DFT-PBEsol predicts that Ag3Au (space group Fm-3m) (on the lattice of Li3Au) has a mean nearest-neighbour distance of 2.693 angstrom and an average nearest-neighbor distance at the 8-coordinate Ag site of 2.693 angstrom.

DFT-PBEsol predicts that potassium magnesium hydride (KMgH<sub>3</sub>) (space group Pm-3m) (uniaxially strained by -2.25% along [111], zero transverse strain) has a mean nearest-neighbour distance of 2.129 angstrom, a minimum first-shell coordination distance d<sub>min</sub> of Mg of 1.970 angstrom and a maximum distance from Mg to its first-shell neighbors of 1.970 angstrom.

DFT-PBEsol gives AuTa (space group P4/mmm) (constrained to the AuCu lattice) a mean nearest-neighbour distance of 2.687 angstrom and an average nearest-neighbor distance at the 12-coordinate Ta site of 2.718 angstrom.

DFT-PBEsol gives K<sub>2</sub>PdC<sub>2</sub> (space group P-3m1) (uniaxially strained by +1.5% along [0001], zero transverse strain) a mean nearest-neighbour distance of 2.109 angstrom, a minimum first-shell coordination distance d<sub>min</sub> of Pd of 2.013 angstrom and a maximum distance from Pd to its first-shell neighbors of 2.013 angstrom.